Q: What does DFT-r2SCAN give for K2AtCl (R-3m)?
A: The r2SCAN-calculated gap in the absence of spin-orbit effects is 3.63 eV.